DFT results

At the rev-vdW-DF2 level, adsorbed BHOC(CF₃)(CHC(CF₃)(O)) on Cu(111) shows a shortest B-Cu distance (adsorbate B, surface Cu) of 2.13 Å, a shortest C-Cu distance (adsorbate C, surface Cu) of 2.07 Å, a shortest O-Cu distance (adsorbate O, surface Cu) of 2.08 Å, a boron–hydrogen bond length in the adsorbate of 1.23 Å, a boron–oxygen bond length in the adsorbate of 1.36 Å and a longest O–C bond in the adsorbed species of 1.43 Å.